HSE06 hybrid DFT predicts that Mo3Cr (Pm-3n) has a density of states within about 0.4 eV of the Fermi level of 0.456 states/eV per atom.